First-principles data

Crystal, Space group, System, Theory, Remark, Result
gallium(III) antimonide, "F-43m, #216", "beryllium interstitial at the Ga-core 30-degree Shockley partial, Burgers vector 1/6⟨112⟩, line along ⟨110⟩, glide plane (111), core structure: glide set, with its core atoms paired along the line, one defect per 17.3 Å of line", r2SCAN, -, "dNN(Be) at the dislocation core, q = 0 2.47 Å; q_Löwdin(Be) at the dislocation core, defect charge q = 0 1.30 e; distance from the dislocation core center to the most stable site, q = 0 3.4 Å; percentage excess in Voronoi volume, in the pristine core, at its preferred site in charge state 0 2.2 %"
dissociation of adsorbed Rh(CH2CHCH2)3 into adsorbed Rh(CH2CHCH2)2(CH2CHCH) and H on CH2CHCH2-precovered Rh(211) (2.2 CH2CHCH2 per nm²), -, surface cell area 1.78 nm², harmonic transition-state theory on RPBE//rev-vdW-DF2, "may be too fast, as any rise to the separated fragments isn't counted", "log10 of the reactive uptake coefficient at 300 °C, excluding site blocking by the layer -21.7"
gallium monoarsenide, -, "sulfur–vacancy complex (S_As–V_Ga), charge -1, spin 1/2, about Cs symmetry, nucleus: Ga with 4 As at 2.46 to 2.50 Å, 2.47 Å from the atom with the most spin, mean of 2 alike", DD-PBE0 on HSE06 geometries, -, spin density integrated over the atom's Voronoi cell 0.032 electrons
iridium monosilicide, "Pnma, #62", "unsupported 3.14-nm-thick nanosheet with (001) faces, made, 40 atomic planes, Si termination top and bottom, bulk-truncated d12(Si–Ir) = 0.89 Å, 300 K, I ∥ [010]", PBEsol on rescaled r2SCAN geometries, not checked against measurements, "ballistic conductance normalised to width 26.8 G₀/nm; specific ballistic conductance Gb/A 0.664 ×10¹⁵ S/m²; ratio of ballistic conductance per cross-sectional area to that of the bulk 0.958; conductivity ratio σ/σ_bulk assuming equal, constant relaxation times 0.837"